1. Bi1 Sb1 Se3 (R3m), free-standing 2D crystal, layer count 1: PBE+D3(BJ) energy of cleavage 0.41 J m⁻²
2. Zr6CN5 (P-3m1), neutral Zr vacancy (site 2 of 3), 36-atom cell: r2SCAN near-Fermi-level density of states (DOS, window half-width ≈ 0.4 eV) 0.252 states/eV per atom
3. SnPb3S4 (Pm-3m): PBE highest Γ-point phonon frequency of the simulation cell 119.6 cm-1
4. ordered In0.4Ga0.6P0.4As0.6 (010) surface (Imm2), 4.1 Å thick layer: PBEsol nearest-neighbor distance averaged over all atoms 2.399 Å, z_max − z_min of the slab's atomic positions 5.760 Å, smallest interatomic separation 2.363 Å
5. Mn1 S1 (Fm-3m): PBEsol (remark: not the ground state; doubtful) heat of formation -0.47 eV atom⁻¹ [lab value: Mn1 S1 (alabandite, Fm-3m): formation enthalpy = -213.8 kJ/mol, or -1.108 eV/atom (298.15 K)]
6. ordered SnTe0.5S0.5Se (P2/m), free-standing 2D crystal, layer count 1: PBE+D3(BJ) energy of cleavage 0.37 J m⁻²
7. Cr1 S2 Ti1 (P-3m1): PBE calculated electronic band gap 0.00 eV
8. ordered W0.5Mo0.5Te2, As dopant on a Te site (site 4 of 4) in a sheet, 4.17% As substitution: PBE work function φ 4.37 eV
9. Al1 Cu1 Te2 (11-20) surface (R-3m), 4.0 Å thick layer: PBEsol conduction band minimum below the vacuum level 3.45 eV
10. O1 Pb1 (Pmn2_1), free-standing 2D crystal, layer count 3: LDA conduction band minimum below the vacuum level 3.10 eV
11. Co2 Nb1 Ni1 (P4/mmm), Zr dopant on a Nb site, 25% Zr substitution: LDA (remark: doubtful: the average over energy may be far from the value at the Fermi level itself, and can even change the other way) spin polarization ratio near the Fermi energy -27.18 %
12. H3 O3 Y1 (P6_3), La dopant on an Y site, substitution level 1/4: PBE0@PBE calculated maximum bandgap in the neighbourhood of the Fermi energy 6.680 eV, calculated highest occupied to lowest unoccupied eigenvalue gap 6.680 eV